Computed values

## amorphous InGaZnO4 (a-InGaZnO4), O atom (bonded to 1 In, 1 Ga and 2 Zn; to 2 In and 2 Zn without the defect; 1.78 Å from the defect) at an O vacancy holding one H (charge -1; as H on metal; the missing O was bonded to 2 In and 1 Zn; nearest metals In at 2.0 Å, In at 2.1 Å, Zn at 2.4 Å, Ga at 2.8 Å and Ga at 2.9 Å)
r²SCAN results
remark: such values missed their lab check; a learned potential made the glass; metals trap two of the electrons, and in HSE06 such forms are almost never as stable as charge +1
quadrupole coupling C_Q of ¹⁷O: 2.22 MHz
field-gradient asymmetry η: 0.12

## a-InGaO (In:Ga = 3:1), O atom (bonded to 1 In and 2 Ga; 2.96 Å from the defect) at interstitial H (charge -1; as H on metal; nearest metals In at 1.8 Å, In at 1.9 Å, Ga at 3.1 Å, In at 3.2 Å and In at 3.4 Å)
r²SCAN results
remark: such values missed their lab check; a learned potential made the glass; usually not the lowest form at this charge; includes a lasting rearrangement of the glass
quadrupole coupling C_Q of ¹⁷O: 5.86 MHz
field-gradient asymmetry η: 0.11

## amorphous phase of In-Ga-Zn-O with 2:1:1 cation stoichiometry, O atom (bonded to 1 In and 2 Ga; 3.60 Å from the defect) at an O vacancy holding one H (charge -1; as H on metal; the missing O was bonded to 3 In and 1 Zn; nearest metals Ga at 1.6 Å, In at 1.7 Å, In at 2.4 Å, Zn at 3.0 Å and In at 3.6 Å)
LAK on r2SCAN geometries results
remark: such values missed their lab check; a learned potential made the glass; metals trap two of the electrons, and in HSE06 such forms are almost never as stable as charge +1
quadrupole coupling C_Q of ¹⁷O: 5.60 MHz

## a-InZnO (In:Zn = 1:3), O atom (bonded to 1 In and 3 Zn; 3.04 Å from the defect) at interstitial H (charge -1; as a hydroxyl; nearest metals Zn at 2.2 Å, Zn at 2.4 Å, Zn at 2.4 Å, Zn at 2.4 Å and Zn at 2.4 Å)
r²SCAN results
remark: such values missed their lab check; a learned potential made the glass; it may ionize in a larger cell; metals trap two of the electrons, and in HSE06 such forms are almost never as stable as charge +1
quadrupole coupling C_Q of ¹⁷O: 1.55 MHz
field-gradient asymmetry η: 0.47

## amorphous phase of In-Ga-Zn-O with 2:2:1 cation stoichiometry, O atom (bonded to 2 In and 1 Zn; 3.21 Å from the defect) at interstitial H (charge +1; as a hydroxyl; nearest metals Zn at 2.5 Å, Zn at 2.7 Å, Ga at 2.8 Å, In at 2.8 Å and In at 2.9 Å)
r²SCAN results
remark: such values missed their lab check; a learned potential made the glass
quadrupole coupling C_Q of ¹⁷O: 5.64 MHz
field-gradient asymmetry η: 0.31

## amorphous phase of In-Ga-Zn-O with 2:3:1 cation stoichiometry, O atom (bonded to 1 In, 1 Ga and 2 Zn; 3.74 Å from the defect) at an O vacancy holding two H (charge 0; as two H on metals; the missing O was bonded to 1 In and 2 Ga; nearest metals Ga at 1.8 Å, In at 2.1 Å, Ga at 2.5 Å, Zn at 3.3 Å and Ga at 3.4 Å)
LAK on r2SCAN geometries results
remark: such values missed their lab check; a learned potential made the glass
quadrupole coupling C_Q of ¹⁷O: 2.45 MHz

## amorphous phase of In-Ga-Zn-O with 3:1:2 cation stoichiometry, O atom (bonded to 2 In and 1 Ga; 2.61 Å from the defect) at an O vacancy holding one H (charge +1; as H on metal; the missing O was bonded to 4 In; nearest metals In at 2.1 Å, In at 2.3 Å, In at 2.3 Å, In at 2.5 Å and Ga at 3.5 Å)
HSE06 on r2SCAN geometries results
remark: such values missed their lab check; a learned potential made the glass
quadrupole coupling C_Q of ¹⁷O: 5.63 MHz

## amorphous phase of In-Ga-Zn-O with 10:1:1 cation stoichiometry, O atom (bonded to 2 In and 1 Ga; 3.94 Å from the defect) at an O vacancy (charge 0; the missing O was bonded to 3 In; nearest metals In at 1.7 Å, In at 2.1 Å, In at 2.1 Å, In at 3.1 Å and In at 3.6 Å)
LAK on r2SCAN geometries results
remark: such values missed their lab check; a learned potential made the glass
quadrupole coupling C_Q of ¹⁷O: 4.16 MHz

## amorphous In-Zn oxide (In:Zn = 1:1), O atom (bonded to 2 In and 2 Zn; 2.74 Å from the defect) at an O vacancy holding one H (charge -1; as H on metal; the missing O was bonded to 2 In and 1 Zn; nearest metals In at 1.6 Å, In at 1.8 Å, Zn at 2.3 Å, In at 3.2 Å and In at 3.3 Å)
LAK on r2SCAN geometries results
remark: such values missed their lab check; a learned potential made the glass; the structure isn't a minimum in HSE06; it may ionize in a larger cell; metals trap two of the electrons, and in HSE06 such forms are almost never as stable as charge +1
quadrupole coupling C_Q of ¹⁷O: 1.38 MHz

## a-GaZnO (Ga:Zn = 5:1), O atom (bonded to 2 Ga and 1 Zn at 1.84 to 2.08 Å), defect-free, quenched sample 2
HSE06 on r2SCAN geometries results
remark: such values missed their lab check; a learned potential made the glass
quadrupole coupling C_Q of ¹⁷O: 3.57 MHz

## a-InGaO (In:Ga = 1:2), O atom (bonded to 3 Ga; 3.04 Å from the defect) at an O vacancy (charge +2; the missing O was bonded to 1 In and 2 Ga; nearest metals Ga at 1.7 Å, Ga at 1.9 Å, In at 2.2 Å, In at 3.2 Å and Ga at 3.5 Å)
LAK on r2SCAN geometries results
remark: such values missed their lab check; a learned potential made the glass
quadrupole coupling C_Q of ¹⁷O: 5.27 MHz

## amorphous phase of In-Ga-Zn-O with 1:2:1 cation stoichiometry, O atom (of a hydroxyl; neighbours Zn at 1.99 Å (which has 4 O), Zn at 2.02 Å (4 O), Zn at 2.14 Å (4 O); H at 0.966 Å; 0.97 Å from the defect) at interstitial H (charge -1; as a hydroxyl; nearest metals Zn at 2.5 Å, Zn at 2.5 Å, Zn at 2.5 Å, Ga at 3.2 Å and Ga at 3.2 Å)
r²SCAN results
remark: such values missed their lab check; a learned potential made the glass; metals trap two of the electrons, and in HSE06 such forms are almost never as stable as charge +1; includes a lasting rearrangement of the glass
quadrupole coupling C_Q of ¹⁷O: -6.43 MHz
field-gradient asymmetry η: 0.22

## amorphous In-Ga-Zn oxide (In:Ga:Zn = 2:1:2), O atom (bonded to 2 In and 2 Zn; 3.59 Å from the defect) at interstitial H (charge -1; as a hydroxyl; nearest metals Zn at 2.6 Å, In at 2.7 Å, In at 2.7 Å, In at 2.8 Å and Zn at 3.0 Å)
LAK on r2SCAN geometries results
remark: such values missed their lab check; a learned potential made the glass; metals trap two of the electrons, and in HSE06 such forms are almost never as stable as charge +1; includes a lasting rearrangement of the glass
quadrupole coupling C_Q of ¹⁷O: -2.22 MHz

## amorphous Ga-Zn oxide (Ga:Zn = 1:1), O atom (bonded to 2 Ga and 1 Zn at 1.87 to 1.96 Å), defect-free, quenched sample 2
HSE06 on r2SCAN geometries results
remark: such values missed their lab check; a learned potential made the glass
quadrupole coupling C_Q of ¹⁷O: 4.99 MHz

## amorphous phase of In-Ga-Zn-O with 1:3:2 cation stoichiometry, O atom (bonded to 1 Ga and 3 Zn; 3.21 Å from the defect) at an O vacancy holding one H (charge +1; as H on metal; the missing O was bonded to 1 In, 1 Ga and 1 Zn; nearest metals Zn at 1.7 Å, Ga at 2.0 Å, In at 2.6 Å, Ga at 3.1 Å and Ga at 3.2 Å)
HSE06 on r2SCAN geometries results
remark: such values missed their lab check; a learned potential made the glass
quadrupole coupling C_Q of ¹⁷O: -2.93 MHz

## amorphous phase of In-Ga-Zn-O with 3:2:1 cation stoichiometry, O atom (bonded to 2 Ga and 1 Zn; 2.77 Å from the defect) at interstitial H (charge -1; as H on metal; nearest metals In at 1.7 Å, Zn at 2.8 Å, In at 3.1 Å, Ga at 3.2 Å and Ga at 3.2 Å)
HSE06 on r2SCAN geometries results
remark: such values missed their lab check; a learned potential made the glass; usually not the lowest form at this charge
quadrupole coupling C_Q of ¹⁷O: 4.34 MHz

## amorphous phase of In-Ga-Zn-O with 5:1:6 cation stoichiometry, O atom (bonded to 1 In and 3 Zn; 3.00 Å from the defect) at an O vacancy holding one H (charge +1; as H on metal; the missing O was bonded to 1 In and 3 Zn; nearest metals Zn at 1.8 Å, In at 2.1 Å, Zn at 2.4 Å, Zn at 2.4 Å and In at 3.6 Å)
HSE06 on r2SCAN geometries results
remark: such values missed their lab check; a learned potential made the glass
quadrupole coupling C_Q of ¹⁷O: 2.71 MHz

## a-GaZnO (Ga:Zn = 1:5), O atom (bonded to 2 Ga and 1 Zn; 3.82 Å from the defect) at an O vacancy (charge 0; the missing O was bonded to 4 Zn; nearest metals Zn at 1.5 Å, Zn at 1.6 Å, Zn at 2.3 Å, Zn at 2.4 Å and Zn at 3.6 Å)
r²SCAN results
remark: such values missed their lab check; a learned potential made the glass
quadrupole coupling C_Q of ¹⁷O: 5.27 MHz
field-gradient asymmetry η: 0.78

## amorphous phase of In-Ga-Zn-O with 1:1:2 cation stoichiometry, O atom (bonded to 1 Ga and 2 Zn at 1.84 to 1.93 Å) (the lower in coupling of 2 such), defect-free, quenched sample 5
r²SCAN results
remark: such values missed their lab check; a learned potential made the glass
quadrupole coupling C_Q of ¹⁷O: 4.26 MHz
field-gradient asymmetry η: 0.59

## amorphous phase of In-Ga-Zn-O with 3:1:1 cation stoichiometry, O atom (bonded to 2 In and 1 Ga; 2.14 Å from the defect) at interstitial H (charge -1; as a hydroxyl; nearest metals Ga at 2.3 Å, In at 2.5 Å, In at 2.5 Å, In at 2.8 Å and Ga at 2.9 Å)
LAK on r2SCAN geometries results
remark: such values missed their lab check; a learned potential made the glass; it may ionize in a larger cell; metals trap two of the electrons, and in HSE06 such forms are almost never as stable as charge +1; includes a lasting rearrangement of the glass
quadrupole coupling C_Q of ¹⁷O: 4.73 MHz

## a-InZnO (In:Zn = 1:5), O atom (bonded to 1 In and 3 Zn at 1.99 to 2.16 Å), defect-free, quenched sample 1
r2SCAN with semicore states results
remark: such values missed their lab check; a learned potential made the glass
quadrupole coupling C_Q of ¹⁷O: 3.99 MHz

## a-InZnO (In:Zn = 5:1), O atom (bonded to 2 In and 2 Zn; 3.70 Å from the defect) at interstitial H (charge +1; as a hydroxyl; nearest metals In at 2.4 Å, Zn at 2.5 Å, In at 2.6 Å, Zn at 2.9 Å and In at 3.2 Å)
LAK on r2SCAN geometries results
remark: such values missed their lab check; a learned potential made the glass
quadrupole coupling C_Q of ¹⁷O: 3.04 MHz

## amorphous In-Ga-Zn oxide (In:Ga:Zn = 1:1:4), O atom (bonded to 1 Ga and 2 Zn; 3.01 Å from the defect) at an O vacancy (charge +2; the missing O was bonded to 4 Zn; nearest metals Zn at 2.0 Å, Zn at 2.1 Å, Zn at 2.2 Å, Zn at 2.8 Å and Zn at 3.3 Å)
r²SCAN results
remark: such values missed their lab check; a learned potential made the glass
quadrupole coupling C_Q of ¹⁷O: 3.03 MHz
field-gradient asymmetry η: 0.48

## amorphous phase of In-Ga-Zn-O with 4:1:1 cation stoichiometry, O atom (bonded to 3 In and 1 Ga; 2.45 Å from the defect) at an O vacancy holding one H (charge +1; as H on metal; the missing O was bonded to 2 In and 2 Ga; nearest metals Ga at 1.8 Å, Ga at 2.0 Å, In at 2.3 Å, In at 2.4 Å and Ga at 3.4 Å)
r²SCAN results
remark: such values missed their lab check; a learned potential made the glass
quadrupole coupling C_Q of ¹⁷O: 3.21 MHz
field-gradient asymmetry η: 0.14